Calculations on the recoil ejection of MoF from the surface of monolayer of MoS2 with S replaced by F at 1.4 per nm² (15.72 eV outward normal kick, whole MoF moiety with shared ligands, anchored by 5 Mo-S and 2 F-Mo bonds, Mo 1.58 Å below the highest atom, 1.40 nm² cell, 0 K, 1 trajectory) with r2SCAN molecular dynamics yield a kinetic energy of the MoF along the normal (at 10.24 fs) of 12.65 eV, a kinetic energy of the MoF along the normal (at 22.61 fs) of 7.38 eV, a kinetic energy of the MoF along the normal (at 40.31 fs) of 5.52 eV, a kinetic energy of the MoF along the normal (at 54.83 fs) of 5.33 eV, a kinetic energy of the MoF along the normal (at 73.6 fs) of 4.94 eV and a kinetic energy of the MoF along the normal (at 91.1 fs) of 4.29 eV.